Ga5N3S3 (Pmm2) | PBEsol | formation energy: -0.55 eV/atom
Ca<sub>2</sub>AgIn<sub>8</sub> (P4/mmm, tetragonal), neutral vacant calcium site (Va<sub>Ca</sub>), supercell size: 33 atoms, reference: pure elements | r2SCAN | formation energy: 1.80 eV
Sc<sub>2</sub>Ge<sub>3</sub>Te<sub>6</sub> (Cm, monoclinic) | HSE06 | density of states within about 0.4 eV of the Fermi level: 0.151 states/eV per atom
Ta2GaC MAX phase (P63/mmc), Mn substituting for Ga, 1 in 8 | r2SCAN | lattice constant a: 3.100 Å | lattice constant c: 13.67 Å | mean distance from the doped site to its 12 nearest neighbours: 2.972 Å | change in volume per atom: 0.392 %